Simulation summary

With r2SCAN, we obtain for Ba$_{4}$SrO$_{5}$ [R$\bar{3}$m] (temperature: 300) a κ$_{L}$ along the highest-κ direction at room temperature (r2SCAN, BTE) of 2.59 W/m·K, a direction-averaged phonon thermal conductivity of the isotopically pure crystal at room temperature from the Boltzmann transport equation with r2SCAN of 2.56 W/m·K, a 4-phonon to total scattering rate ratio for heat-carrying modes (phonon BTE, r2SCAN, 300 K) of 15.8 %, a Λ at κ$_{cum}$/κ$_{L}$ = 0.5 (r2SCAN phonon BTE, 300 K) of 4.5 nm, a lattice thermal conductivity κ$_{a}$ at room temperature from r2SCAN BTE calculations of 2.59 W/m·K and a lattice thermal conductivity along the b axis at room temperature (BTE, r2SCAN) of 2.59 W/m·K.
Calculations on YScSiO5 [C2/c] (temperature: 300) with r2SCAN yield a κ$_{L}$ along the highest-κ direction at room temperature (r2SCAN, BTE) of 4.48 W/m·K, a direction-averaged phonon thermal conductivity of the isotopically pure crystal at room temperature from the Boltzmann transport equation with r2SCAN of 4.33 W/m·K, a 4-phonon to total scattering rate ratio for heat-carrying modes (phonon BTE, r2SCAN, 300 K) of 6.3 %, a Λ at κ$_{cum}$/κ$_{L}$ = 0.5 (r2SCAN phonon BTE, 300 K) of 36.2 nm, a lattice thermal conductivity κ$_{a}$ at room temperature from r2SCAN BTE calculations of 4.47 W/m·K and a lattice thermal conductivity along the b axis at room temperature (BTE, r2SCAN) of 4.36 W/m·K.
Calculations on chalcopyrite BeSiAs$_{2}$ with r2SCAN yield a κ$_{L}$ along the highest-κ direction at room temperature (r2SCAN, BTE) of 124.73 W/m·K and a κ$_{L}$(isotopically pure)/κ$_{L}$(natural) − 1 (r2SCAN, 300 K) of 1.0 %.
Calculations on PbAuO$_{2}$ [P$\bar{1}$] with r2SCAN yield a κ$_{L}$ along the highest-κ direction at room temperature (r2SCAN, BTE) of 3.72 W/m·K.
Calculations on CsMgAlF$_{6}$ [Imma] with r2SCAN+rVV10 yield a κ$_{L}$ along the highest-κ direction at room temperature (r2SCAN, BTE) of 3.08 W/m·K.
Calculations on 2H-WSe$_{2}$ with r2SCAN+rVV10 yield a κ$_{L}$ along the highest-κ direction at room temperature (r2SCAN, BTE) of 57.50 W/m·K.
Calculations on AgAlO2 [P63/mmc] with r2SCAN yield a κ$_{L}$ along the highest-κ direction at room temperature (r2SCAN, BTE) of 44.73 W/m·K and a κ$_{L}$(isotopically pure)/κ$_{L}$(natural) − 1 (r2SCAN, 300 K) of 1.47 %.
Calculations on La$_{3}$GaO$_{6}$ [Cmc2$_{1}$] with r2SCAN yield a κ$_{L}$ along the highest-κ direction at room temperature (r2SCAN, BTE) of 4.18 W/m·K.
Calculations on HgIn$_{4}$P$_{4}$S [I$\bar{4}$] (temperature: 300) with r2SCAN yield a κ$_{L}$ along the highest-κ direction at room temperature (r2SCAN, BTE) of 5.91 W/m·K, a direction-averaged phonon thermal conductivity of the isotopically pure crystal at room temperature from the Boltzmann transport equation with r2SCAN of 5.72 W/m·K, a 4-phonon to total scattering rate ratio for heat-carrying modes (phonon BTE, r2SCAN, 300 K) of 19.8 %, a Λ at κ$_{cum}$/κ$_{L}$ = 0.5 (r2SCAN phonon BTE, 300 K) of 257.3 nm, a lattice thermal conductivity κ$_{a}$ at room temperature from r2SCAN BTE calculations of 5.91 W/m·K and a lattice thermal conductivity along the b axis at room temperature (BTE, r2SCAN) of 5.91 W/m·K.
With r2SCAN, we obtain for Na$_{2}$ZnGeO$_{4}$ [P2/m] (temperature: 300, grain: 20) a κ$_{L}$ along the highest-κ direction at room temperature (r2SCAN, BTE) of 8.26 W/m·K, a direction-averaged phonon thermal conductivity of the isotopically pure crystal at room temperature from the Boltzmann transport equation with r2SCAN of 6.61 W/m·K, a 4-phonon to total scattering rate ratio for heat-carrying modes (phonon BTE, r2SCAN, 300 K) of 9.3 %, a Λ at κ$_{cum}$/κ$_{L}$ = 0.5 (r2SCAN phonon BTE, 300 K) of 18.4 nm, a lattice thermal conductivity κ$_{a}$ at room temperature from r2SCAN BTE calculations of 6.58 W/m·K and a lattice thermal conductivity along the b axis at room temperature (BTE, r2SCAN) of 8.26 W/m·K.
Calculations on MgSn$_{2}$O$_{3}$ [Pnma] with r2SCAN yield a κ$_{L}$ along the highest-κ direction at room temperature (r2SCAN, BTE) of 6.33 W/m·K.
With r2SCAN, we obtain for MoSi2-type OsAl$_{2}$ a κ$_{L}$ along the highest-κ direction at room temperature (r2SCAN, BTE) of 23.37 W/m·K.
Calculations on Mg$_{3}$ZnO$_{4}$ [Cm] with r2SCAN yield a κ$_{L}$ along the highest-κ direction at room temperature (r2SCAN, BTE) of 41.41 W/m·K.
With r2SCAN, we obtain for Cu$_{2}$InBS$_{4}$ [I$\bar{4}$2m] (temperature: 300) a κ$_{L}$ along the highest-κ direction at room temperature (r2SCAN, BTE) of 6.82 W/m·K, a direction-averaged phonon thermal conductivity of the isotopically pure crystal at room temperature from the Boltzmann transport equation with r2SCAN of 6.22 W/m·K, a 4-phonon to total scattering rate ratio for heat-carrying modes (phonon BTE, r2SCAN, 300 K) of 12.0 %, a Λ at κ$_{cum}$/κ$_{L}$ = 0.5 (r2SCAN phonon BTE, 300 K) of 121.0 nm, a lattice thermal conductivity κ$_{a}$ at room temperature from r2SCAN BTE calculations of 6.82 W/m·K and a lattice thermal conductivity along the b axis at room temperature (BTE, r2SCAN) of 6.82 W/m·K.
Calculations on Cu$_{2}$ZnIn$_{2}$S$_{5}$ [Cm] with r2SCAN yield a κ$_{L}$ along the highest-κ direction at room temperature (r2SCAN, BTE) of 8.81 W/m·K.
Calculations on BiAlTeO$_{6}$ [P312] with r2SCAN yield a κ$_{L}$ along the highest-κ direction at room temperature (r2SCAN, BTE) of 7.34 W/m·K.
Calculations on CdZn$_{3}$O$_{4}$ [P3m1] with r2SCAN yield a κ$_{L}$ along the highest-κ direction at room temperature (r2SCAN, BTE) of 15.33 W/m·K.
Calculations on beta-Ca$_{2}$SiO$_{4}$ with r2SCAN yield a κ$_{L}$ along the highest-κ direction at room temperature (r2SCAN, BTE) of 3.37 W/m·K.
With r2SCAN, we obtain for MgTeO$_{4}$ [P2$_{1}$/c] (temperature: 300) a κ$_{L}$ along the highest-κ direction at room temperature (r2SCAN, BTE) of 25.26 W/m·K, a direction-averaged phonon thermal conductivity of the isotopically pure crystal at room temperature from the Boltzmann transport equation with r2SCAN of 19.21 W/m·K, a 4-phonon to total scattering rate ratio for heat-carrying modes (phonon BTE, r2SCAN, 300 K) of 3.3 %, a Λ at κ$_{cum}$/κ$_{L}$ = 0.5 (r2SCAN phonon BTE, 300 K) of 52.1 nm, a lattice thermal conductivity κ$_{a}$ at room temperature from r2SCAN BTE calculations of 19.40 W/m·K and a lattice thermal conductivity along the b axis at room temperature (BTE, r2SCAN) of 17.60 W/m·K.
With r2SCAN, we obtain for CdAlSbTe [R3m] (temperature: 300, grain: 2) a κ$_{L}$ along the highest-κ direction at room temperature (r2SCAN, BTE) of 9.84 W/m·K, a direction-averaged phonon thermal conductivity of the isotopically pure crystal at room temperature from the Boltzmann transport equation with r2SCAN of 9.10 W/m·K, a 4-phonon to total scattering rate ratio for heat-carrying modes (phonon BTE, r2SCAN, 300 K) of 19.6 %, a Λ at κ$_{cum}$/κ$_{L}$ = 0.5 (r2SCAN phonon BTE, 300 K) of 62.6 nm, a lattice thermal conductivity κ$_{a}$ at room temperature from r2SCAN BTE calculations of 9.84 W/m·K and a lattice thermal conductivity along the b axis at room temperature (BTE, r2SCAN) of 9.84 W/m·K.
With r2SCAN+rVV10, we obtain for HfH$_{2}$S [R3m] a κ$_{L}$ along the highest-κ direction at room temperature (r2SCAN, BTE) of 35.44 W/m·K.
Calculations on thortveitite-type In$_{2}$Si$_{2}$O$_{7}$ (temperature: 300) with r2SCAN yield a κ$_{L}$ along the highest-κ direction at room temperature (r2SCAN, BTE) of 10.91 W/m·K, a direction-averaged phonon thermal conductivity of the isotopically pure crystal at room temperature from the Boltzmann transport equation with r2SCAN of 9.31 W/m·K, a 4-phonon to total scattering rate ratio for heat-carrying modes (phonon BTE, r2SCAN, 300 K) of 11.8 %, a Λ at κ$_{cum}$/κ$_{L}$ = 0.5 (r2SCAN phonon BTE, 300 K) of 57.6 nm, a lattice thermal conductivity κ$_{a}$ at room temperature from r2SCAN BTE calculations of 9.13 W/m·K and a lattice thermal conductivity along the b axis at room temperature (BTE, r2SCAN) of 7.90 W/m·K.
With r2SCAN, we obtain for ZnAlAsS [R3m] a κ$_{L}$ along the highest-κ direction at room temperature (r2SCAN, BTE) of 17.58 W/m·K and a κ$_{L}$(isotopically pure)/κ$_{L}$(natural) − 1 (r2SCAN, 300 K) of 3.16 %.
Calculations on InAl$_{2}$P$_{3}$ [Cc] with r2SCAN+rVV10 yield a κ$_{L}$ along the highest-κ direction at room temperature (r2SCAN, BTE) of 26.85 W/m·K.